With r2SCAN, we obtain for mercury on the indium site (Hg_In) in AgInGeS4 (space group No. 82) (substitution level 1/5) a lattice constant a of 5.940 Å, a lattice constant c of 9.869 Å, a mean distance from the doped site to its 4 nearest neighbours of 2.550 Å and a change in volume per atom of 0.177 %. With PBEsol, we obtain for orthorhombic Sn<sub>2</sub>YZn<sub>2</sub>(001) surface (space group Cmcm, no. 63) (6.5 Å thick layer) (remark: doubtful) a density of states within about 0.2 eV of the Fermi level of 0.695 states/eV per atom. Calculations on orthorhombic AgCuF<sub>3</sub>(100) surface (space group Pnma, no. 62) (8.3 Å thick layer) with HSE06 yield a largest spin moment on one atom of 0.846 μB. Calculations on monoclinic Ba<sub>4</sub>CdO<sub>4</sub>S<sub>4</sub>Zn<sub>3</sub> (space group Cm, no. 8) with BLYP (remark: doubtful: it includes the strain energy of another functional's geometry) yield an energy of mixing from BaCdOS and BaZnOS in the P63mc structure of 1.015 meV/atom. Calculations on tetragonal Ba<sub>2</sub>CdF<sub>2</sub>Se<sub>2</sub> (space group P-4m2, no. 115) with PBEsol+D3(BJ) yield a calculated widest gap near the Fermi level of 1.771 eV and a calculated gap between filled and empty levels of 1.771 eV. Calculations on Ga replacing Pd (GaPd) (site 2 of 2) in monoclinic O<sub>7</sub>P<sub>2</sub>Pd<sub>2</sub> (space group C2/c, no. 15) (substitution level 1/8) with r2SCAN+rVV10 yield a calculated widest gap near the Fermi level of 0.510 eV and a calculated gap between filled and empty levels of 0.510 eV. Calculations on monoclinic MgTe<sub>3</sub>Zn<sub>2</sub>(010) surface (space group Cc, no. 9) (13.2 Å thick layer) with LDA yield a calculated band gap of 1.74 eV. Calculations on trigonal BaHInSn (space group P3m1, no. 156) with HSE06 yield a calculated widest gap near the Fermi level of 0.849 eV and a calculated gap between filled and empty levels of 0.849 eV. With LDA, we obtain for P replacing Te (PTe) in coloradoite (HgTe) (substitution level 1/16) a substitution energy of 0.78 eV. Calculations on a two-dimensional crystal of monoclinic PtSSe<sub>3</sub>Zr (space group Cm, no. 8) (1-layer slab) with r2SCAN+D3(BJ) yield a mean electron mass of 0.41 electron masses. Calculations on a neutral N vacancy (VN) in rhombohedral C<sub>3</sub>NSc<sub>8</sub> (space group R-3m, no. 166) (48 atoms per supercell) with r2SCAN+D3(BJ)-ATM yield a density of states within about 0.4 eV of the Fermi level of 0.615 states/eV per atom. With PBEsol, we obtain for orthorhombic Al<sub>2</sub>B<sub>2</sub>CoMn<sub>2</sub>(100) surface (space group Cmmm, no. 65) (5.7 Å thick layer) (remark: doubtful: the cells may differ in a second way, such as a distortion that only some of them made, so their differences needn't come from the stated change) a work function of 4.14 eV.